First-principles data

We ran PET-OMat-S (machine-learned potential) on Ag₆Cr₂O₈BrCl [P4mm] and found that its volume per atom is 16.8 Å3/atom.